rutile tungsten(IV) oxide (No. 136) by PBE => DOS within ~0.2 eV of EF 0.262 states/eV per atom
NiAl5 (Cmmm), (100) surface, 7.8 Å film by revPBE (remark: doubtful) => DOS within ~0.2 eV of EF 0.478 states/eV per atom
ordered Zr0.5Ti0.5C (No. 166), (11-20) slab, 4.8 Å thick layer by r2SCAN => DOS within ~0.2 eV of EF 0.455 states/eV per atom
NiCuIn (No. 156) by LDA => DOS within ~0.2 eV of EF 0.449 states/eV per atom
HfZrN2 (P4/mmm), (110) surface, 9.1 Å film by PBEsol => DOS within ~0.2 eV of EF 0.402 states/eV per atom
CoPtCu (No. 156), (11-20) slab, 5.3 Å thick layer by PBEsol => DOS within ~0.2 eV of EF 1.050 states/eV per atom, electron spin polarization in an energy window around EF -62.07 %, maximum atom-resolved spin moment 1.981 μB
Ta5NbN6 (No. 189), (10-10) slab, 4.5 Å thick layer by PBEsol => DOS within ~0.2 eV of EF 0.919 states/eV per atom
ZrCl (R-3m) by PBE+D3(BJ) (remark: doubtful) => DOS within ~0.2 eV of EF 0.240 states/eV per atom